[SevenNet-l3i5 (machine-learned potential)] Ta2Pd2AlIn (P-4m2): Voigt–Reuss–Hill shear modulus = 30.48 GPa, isotropic Young's modulus in the Voigt–Reuss–Hill (VRH) scheme = 85.49 GPa, elastic stiffness c11 = 189.0 GPa, elastic stiffness c12 = 131.2 GPa, elastic stiffness c13 = 118.2 GPa, elastic stiffness c33 = 198.8 GPa
[PET-MAD-S 1.6 (machine-learned potential)] InGaAlP₃ (#156): wavenumber of the lowest-lying optical phonon at the Brillouin zone centre (negative if imaginary) = 61.47 cm^-1
[DFT (PBEsol)] Nb3CoNi2Si3 (P3m1): cell volume per atom = 15 Å³/atom
[r2SCAN+rVV10] CO₂ (#136): wavenumber of the lowest-lying optical phonon at the Brillouin zone centre (negative if imaginary) = 108.6 cm^-1
[rSCAN] IrAl2BiO8 (Cmmm), on the lattice of IrIn2BiO8 (remark: doubtful: the gap is so narrow that the bands may be crossed or inverted): computed band gap Eg = 0.1 eV
[r2SCAN meta-GGA] NbW₂Mo₄ (#12), under an applied pressure of 12 GPa: electronic DOS in a window of about ±0.2 eV centered on the Fermi energy = 0.446 states/eV per atom
[DFT (PBEsol)] ordered In₀.₂Ga₀.₄Al₀.₄P (#119), ε_biax = -4.5% in the (001) plane, all other strains zero (remark: doubtful): ⟨ε∞⟩ = 9.506, direction-averaged n(0) = 3.083
[DFT-LDA] R-Nb₂O₅, (100) in-plane biaxial strain of -1.5%: average electron effective mass = 0.56 m_e [measured: unstrained Nb2O5 (phase not stated): electron mass 3 m_e (density-of-states)]
[r2SCAN meta-GGA] MnCo₄Ga₃ (#47) (remark: doubtful): ΔHf = -0.2 eV/atom
[DFT (PBEsol)] CaAu₂GeS₂Se₂ (#18): cell volume per atom = 24 Å³/atom
[DFT (PBEsol)] Rb₂ReCl₆ (#225): optical absorption threshold at 10 per micron = 2.857 eV, reflectance (589 nm) = 13.74 %, n at 589 nm = 2.178, k (589 nm) = 0.000, n at 193 nm = 2.044, k (193 nm) = 0.566
[DFT (PBEsol)] KGaBr₆ (#1), uniaxial strain ε = -2% along [001] (remark: doubtful): average electron effective mass = 1.96 m_e